HfZrFe2 (Fm-3m) by r2SCAN => lightness (L*) 77, CIE 1976 a* coordinate 1, CIELAB b* 1, C* value in CIELAB color space 2
L12 TaIr3 (Pm-3m) by r2SCAN => elastic constant C11 585 GPa, elastic constant C12 235 GPa, elastic constant C44 276 GPa
PbGeS3 (P21/c) by r2SCAN+rVV10 => effective mass of electrons at an angle of 6° to the crystallographic c axis 0.48 m0, b-axis electron effective mass 1.3 m0, effective electron mass at 6° to the a* axis 1.6 m0
rhombohedral Mg3In2 (R-3m, No. 166) by r2SCAN => spectral extent of optical hyperbolicity 0.00 eV, average interband contribution to Im(ε) in the 800–2500 nm range 40
Ni2IrZn6 (P-3m1) by r2SCAN => 3d orbital population per Ni atom (occupied states) 9.1, centre of gravity of the occupied Ni 3d states with respect to the Fermi energy -1.77 eV, 5d orbital population per Ir atom (occupied states) 8.6, centre of gravity of the occupied Ir 5d states with respect to the Fermi energy -2.73 eV, 3d orbital population per Zn atom (occupied states) 10, centre of gravity of the occupied Zn 3d states with respect to the Fermi energy -7.73 eV
hexagonal NaCe3GeS7 (P63, No. 173) by r2SCAN => Vzz at the Na nucleus 0.41 ×10²¹ V/m², EFG asymmetry (Na) 0.00, Na NQCC (absolute value) 1.02 MHz, maximum sodium nuclear quadrupole resonance (NQR) frequency 0.510 MHz, Vzz at the Ge nucleus -2.08 ×10²¹ V/m², EFG asymmetry (Ge) 0.00
orthorhombic Ag7Zn5Sn (Imm2, No. 44) by r2SCAN => interband part of Im ε(ω) at a photon energy of 3 eV 8.5, interband part of Im ε(ω) at a photon energy of 5 eV 3.5
tetragonal Rb2K3S3 (I4/m, No. 87) by r2SCAN + spin-orbit coupling => VB spin splitting 0.00 meV, valence-band spin-splitting constant 0.00 eV Å, CB spin splitting 0.00 meV, linear spin-splitting coefficient of the conduction band 0.00 eV Å
hexagonal Zr2FeCo3 (P63/mmc, No. 194) by r2SCAN => mean Zr Bader volume 14.0 Å^3, mean Fe Bader volume 13.5 Å^3, mean Co Bader volume 14.6 Å^3
tetragonal Au5InTe (P4/mmm, No. 123) by r2SCAN => mean Bader charge on gold atoms -0.23 e, mean Bader charge on indium atoms 0.98 e, mean Bader charge on tellurium atoms 0.17 e
hexagonal Zr5CoSb3 (P63/mcm, No. 193) by r2SCAN => plasma frequency ωp 2.69 eV, square root of the mean-square Fermi velocity 3.32 ×10⁵ m/s, product of resistivity and mean free path 24.0 ×10⁻¹⁶ Ω m², plasma frequency along the direction where it is lowest 2.03 eV, Drude plasma energy (maximum over directions) 3.67 eV, resistivity–mean free path product along the best axis 13.8 ×10⁻¹⁶ Ω m²
K2AgCdBr5 (Cmc21) by r2SCAN+rVV10 => electron DOS mass mde 0.37 m0, effective conduction band density of states (300 K) 5.6e+18 cm⁻³, energy offset of the second conduction band from the first 0.94 eV, mh* 3.8 m0, effective hole mass for density of states calculations 4.8 m0, hole effective density of states (Nv) at 300 K 2.7e+20 cm⁻³